Calculated properties

| Formula | Case | Theory | Remark | Result |
|---|---|---|---|---|
| decomposition of adsorbed CCHCHCHCCHCH2CO to adsorbed CH2CHCCHCHCHC and adsorbed CO on the Rh(111) surface | - | optB88-vdW//rev-vdW-DF2 | not checked against measurements | reaction energy for separately adsorbed reactants and products -0.87 eV |
| Ir(111) bearing 1.0 terrace F per nm² | etch step *IrF3 + *F → IrF4(g) (the Ir is an adatom, and takes F from the terrace), lateral cell area of 1.02 nm² | rev-vdW-DF2//r2SCAN+rVV10 | not checked against measurements; the open-shell product is less sure | reaction energy including product desorption 2.96 eV; desorption energy of the gaseous reaction product 2.41 eV; product desorption energy, starting from its lowest-energy adsorption mode found 2.43 eV |
| MoO2Br2* + Si* → MoO2Br* + SiBr* on Si-terminated Mo3Si(110) | - | RPBE//rev-vdW-DF2 | this method puts whole depositions too far uphill | reaction energy for separately adsorbed reactants and products -0.28 eV |
| clean (111) facet of Cu | reaction [C5H7O2]* + Zr(NMe2)4 → NMe2* + [C5H7O2]Zr(NMe2)3* (Zr(NMe2)4 = tetrakis(dimethylamido)zirconium) at a full inhibitor layer of acetylacetone (enol) (bound by Hacac → C5H7O2* + ½ H2; 2.7 per nm²), less one molecule per cell,, lateral cell area: 1.48 nm² | optB88-vdW//r2SCAN+rVV10 | not checked against measurements; a product has no bond to the surface, and might desorb | adsorbed-product state energy with respect to the isolated reactants -2.17 eV |
| the reaction Ru(dmbd)* → Ru(CH3C(CH)C(CH2)CH3)* + H* on Ru(0001) | dmbd: 2,3-dimethylbutadiene | rev-vdW-DF2 | this method puts whole depositions too far uphill | reaction energy for separately adsorbed reactants and products -0.22 eV |
| amorphous MoO3 slab with a surface OH density of 4.1 per nm², modeling the native oxide on molybdenum | reaction OH* + EtOH → OEt* + H2O (EtOH = ethanol), lateral cell area: 1.46 nm² | optB88-vdW//r2SCAN+rVV10 | not checked against measurements; one patch of a glass that a learned potential made | reaction energy from the separated reactants to the separated products -0.25 eV |
| loss of one H atom from adsorbed HN(CH3)2 to the Al/Co-terminated CoAl(110) surface, leaving N(CH3)2* and H* | - | r2SCAN+rVV10//rev-vdW-DF2 | not checked against measurements; the slab's lower magnetic state isn't used | reaction energy for separately adsorbed reactants and products -0.40 eV |
| a-HfO2 slab with 6.7 surface OH per nm² | reaction OH* + MeSO3H → O3SMe* + H2O (MeSO3H = methanesulfonic acid), lateral cell area: 1.19 nm² | rev-vdW-DF2//r2SCAN+rVV10 | not checked against measurements; one patch of a glass that a learned potential made | adsorbed-product state energy with respect to the isolated reactants -1.83 eV; reaction energy from the separated reactants to the separated products, with the surface annealed -0.67 eV |